DFT results

## Ru₃Co₃Ni₂Al₄ (P2/m, monoclinic)
GGA-PBEsol results
lowest zone-center optical phonon frequency (negative if imaginary): 86.71 cm-1

## MgPt5Pd2 (I4/mmm), (100) surface, 3.9 Å film
r²SCAN results
average distance from each atom to its closest neighbor: 2.658 angstrom
film thickness measured between the outermost atomic centers: 2.769 angstrom
shortest interatomic contact: 2.630 angstrom

## TiTaRuAl5 (P4/mmm), neutral H interstitial, 32-atom cell, from the pure elements
HSE results
remark: doubtful: it includes the strain energy of another functional's geometry
defect formation enthalpy ΔHf: 0.24 eV

## potassium hexafluoroarsenate (C2/m, monoclinic), (001) slab, t_film = 8.4 Å
GGA-PBEsol results
surface formation energy: 0.02 J/m^2